{"compound": "NbWSe3Te", "space_group": "P3m1", "system": "neutral Se vacancy (site 2 of 3), 24-atom cell", "method": "DFT (PBE)", "remark": "doubtful", "density of states within about 0.4 eV of the Fermi energy [states/eV per atom]": 0.279}
{"compound": "hexagonal potassium molybdenum silver carbide KMo₂AgC₂", "space_group": "P6̄m2, No. 187", "method": "revPBE", "density of states within about 0.4 eV of the Fermi energy [states/eV per atom]": 0.701}